An N atom (bonded to 2 C and Hf) of intact adsorbed Hf(NMe2)4 on CoSi₂(111) (bare, Si-Co-Si termination) (adsorbed at an areal density of 0.91/nm²) was studied in PBEsol ΔSCF on r2SCAN+rVV10 geometries (remark: not checked against measurements; the hole is probably overscreened in this small cell), where its core-level N 1s binding-energy shift (relative to N bonded to 2 C and Hf in gaseous Hf(NMe2)4, after adding the adsorbate-free surface's work function) equals 0.43 eV.

Within r2SCAN ΔSCF on r2SCAN+rVV10 geometries, an N atom (bonded to 2 C and Si, and to Mo of the surface; one of 2 alike) of intact adsorbed SiMe2(NMe2)2 on bare Mo(110) (coverage 0.89 per nm²) (remark: not checked against measurements; at best metastable, as a reacted form is lower) is found to have a core-level N 1s binding-energy shift (relative to N bonded to 2 C and Si in gaseous SiMe2(NMe2)2, after adding the adsorbate-free surface's work function) of 0.89 eV, an initial-state part of the N 1s shift (relative to N bonded to 2 C and Si in gaseous SiMe2(NMe2)2, after adding the adsorbate-free surface's work function) of 3.26 eV and a final-state (screening) part of the N 1s shift (relative to N bonded to 2 C and Si in gaseous SiMe2(NMe2)2, after adding the adsorbate-free surface's work function) of -2.37 eV.

An N atom (bonded to 2 C and Hf, and to Ti of the surface; N-C 1.46 to 1.47 Å, N-Hf 2.29 Å, N-surface Ti 2.28 Å; one of 2 alike) of intact adsorbed HfCp(NMe2)3 on pristine TiN (100) facet (adsorbed at an areal density of 0.86/nm²) was studied in RPBE ΔSCF on r2SCAN+rVV10 geometries (remark: not checked against measurements; the hole is probably overscreened in this small cell), where its core-level N 1s binding-energy shift (relative to N bonded to 2 C and Hf in gaseous HfCp(NMe2)3, after adding the adsorbate-free surface's work function) equals -1.16 eV.

Within r2SCAN ΔSCF, substitutional phosphorus on the nitrogen site (PN) in Al1 N1 (charge 0, atom: N with 4 Al at 1.90 to 1.91 Å, 4.9 Å from the defect) (remark: such values missed their lab check) is found to have a core-level N 1s binding-energy shift (relative to the perfect crystal) of 0.15 eV, an initial-state part of the N 1s shift (relative to the perfect crystal) of 0.23 eV and a final-state (screening) part of the N 1s shift (relative to the perfect crystal) of -0.08 eV.

Within PBEsol ΔSCF on r2SCAN+rVV10 geometries, an N atom (in H6HfN3; bonded to 2 H and Hf; accepting an H bond from N; one of 3 alike) of the adsorbed product of the step N-Hf(NH2)2(NEtMe)* + NH3 → N-Hf(NH2)3* + HNEtMe (earlier: Hf(NEtMe)4 binds at N-H and loses NEtMe as HNEtMe, then NH3 replaces the grafted group's NEtMe with NH2, releasing HNEtMe (twice)) on β-Si3N4(0001) with 6.0 NH2 and 6.0 NH per nm² (coverage 0.67 per nm²) (remark: not checked against measurements; the product may have lower forms) is found to have a core-level N 1s binding-energy shift (relative to N bonded to 3 H in gaseous NH3) of -4.15 eV.

Within r2SCAN ΔSCF on HSE06 geometries, an N atom (bonded to 4 Si at 1.78 to 1.89 Å; 1.9 Å from the defect's centre; 0.5 Å into the amorphous Si4O5N2 from the interface) at a Si dangling bond (backed by two N and one O) (charge +1; 1.4 Å into the amorphous Si4O5N2 from the interface) in a stack of Si₄O₅N₂-covered Si(001) (remark: atoms' shifts narrowly missed their lab check; one small model of the interface) is found to have a core-level N 1s binding-energy shift (relative to the same atom without the defect) of 1.93 eV.

An N atom (bonded to 2 C and Zr; accepting an H bond from O; one of 4 alike) of intact adsorbed Zr(NEtMe)4 on (0001)-oriented α-Al₂O₃ with its surface hydroxylated to 15.3 bridging OH per nm² (adsorbed at an areal density of 0.73/nm²) was studied in PBEsol ΔSCF on r2SCAN+rVV10 geometries (remark: not checked against measurements), where its core-level N 1s binding-energy shift (relative to N bonded to 2 C and Zr in gaseous Zr(NEtMe)4) equals -0.80 eV.

Within PBEsol ΔSCF on r2SCAN+rVV10 geometries, an N atom (bonded to N and C, and to Al of the surface) of intact adsorbed benzotriazole on bare NiAl(110) (coverage 1.08 per nm²) (remark: not checked against measurements) is found to have a core-level N 1s binding-energy shift (relative to N bonded to N and C in gaseous benzotriazole, after adding the adsorbate-free surface's work function) of -0.78 eV.

The nitrogen–tin complex (NGe–SnGe) in Ge (at the measured lattice, charge -1, atom: N with 2 Ge at 1.91 Å and 1 Sn at 2.14 Å, part of the defect) was studied in PBEsol ΔSCF on r2SCAN geometries (remark: such values missed their lab check; one k-point can split like atoms by about 0.3 eV; less sure, as charge may have moved towards the hole), where its core-level N 1s binding-energy shift (relative to N on Ge's site at charge -1) equals -0.30 eV.

An N atom (in C2H6N; bonded to 2 C, and to Si of the surface) of reacted Ta(NMe2)5 (split into C8H24N4Ta (on O) and C2H6N (on Si)) on dried a-SiO₂ with strained, exposed Si atoms and 1.4 free OH groups per nm² (adsorbed at an areal density of 0.69/nm²) was studied in HSE06 ΔSCF on r2SCAN+rVV10 geometries (remark: not checked against measurements; one small patch, and a learned potential made the glass; the surface is metastable, as it has a lower form; other products may be lower), where its core-level N 1s binding-energy shift (relative to N bonded to 2 C and Ta in gaseous Ta(NMe2)5, the mean over its unlike such atoms) equals 1.65 eV.

Within HSE06 ΔSCF on r2SCAN+rVV10 geometries, an N atom (in C6H15HfN2; bonded to 2 C and Hf, and to Hf of the surface; N-C 1.46 to 1.49 Å, N-Hf 2.15 Å, N-surface Hf 2.27 Å) of the adsorbed product of the step O-Hf(NEtMe)3* → O-Hf(NEtMe)(NMeCHMe)* + HNEtMe (earlier: Hf(NEtMe)4 binds at O-H and loses NEtMe as HNEtMe) on hydroxylated monoclinic HfO2(-111), with 2.3 terminal OH and 2.3 bridging OH per nm² (coverage 0.76 per nm²) (remark: not checked against measurements; the product may have lower forms) is found to have a core-level N 1s binding-energy shift (relative to N bonded to 2 C and Hf in gaseous Hf(NEtMe)4) of -0.03 eV.

An N atom (in C2H6NSi; bonded to 2 C and Si) of reacted SiH3(NMe2) (split into C2H7NSi (on Ru) and 2 × H (on Ru)) on Ru(0001)-p(2×2)-O (θ = 1/4, hcp sites) (adsorbed at an areal density of 0.99/nm²) was studied in RPBE ΔSCF on r2SCAN+rVV10 geometries (remark: not checked against measurements; other products may be lower), where its core-level N 1s binding-energy shift (relative to N bonded to 2 C and Si in gaseous SiH3(NMe2), after adding the adsorbate-free surface's work function) equals -0.63 eV.

Sb on N's site in wurtzite GaN (space group P63mc) (charge 0, atom: N with 4 Ga at 1.96 to 1.97 Å, 5.1 Å from the defect) was studied in PBEsol ΔSCF on r2SCAN geometries (remark: such values missed their lab check), where its core-level N 1s binding-energy shift (relative to the perfect crystal) equals 0.05 eV.

An N atom (in C11H24HfN3; bonded to H, 2 C and Hf) of reacted HfCp(NMe2)3 (turned into C11H24HfN3 (with H from the slab, on O)) on hydroxylated (001) face of anatase-phase TiO₂ bearing 4.7 terminal OH groups per square nanometer (adsorbed at an areal density of 0.78/nm²) was studied in r2SCAN ΔSCF on r2SCAN+rVV10 geometries (remark: not checked against measurements; the real surface's full reconstruction is left out; other products may be lower), where its core-level N 1s binding-energy shift (relative to N bonded to 2 C and Hf in gaseous HfCp(NMe2)3) equals 2.11 eV, its initial-state part of the N 1s shift (relative to N bonded to 2 C and Hf in gaseous HfCp(NMe2)3) equals 2.51 eV and its final-state (screening) part of the N 1s shift (relative to N bonded to 2 C and Hf in gaseous HfCp(NMe2)3) equals -0.40 eV.

An N atom (in C6H19N3Sn; bonded to 2 C and Sn; one of 2 alike) of reacted Sn(NMe2)4 (split into C6H19N3Sn (with H from the slab, on Si) and C2H6N (on Si)) on Si(100)-(2×1), with one OH and one H on each dimer, and every OH on the same side of the row (coverage 0.85 per nm²) was studied in HSE06 ΔSCF on r2SCAN+rVV10 geometries (remark: not checked against measurements; other products may be lower), where its core-level N 1s binding-energy shift (relative to N bonded to 2 C and Sn in gaseous Sn(NMe2)4) equals -0.65 eV.

Within HSE06 ΔSCF on r2SCAN geometries, the carbon–vacancy complex (CB–VB) in B1 N1 (space group F4̄3m, No. 216) (charge -2, atom: N with 1 C at 1.39 Å and 2 B at 1.51 Å, 1.4 Å from the defect) (remark: such values missed their lab check) is found to have a core-level N 1s binding-energy shift (relative to the perfect crystal) of -2.20 eV.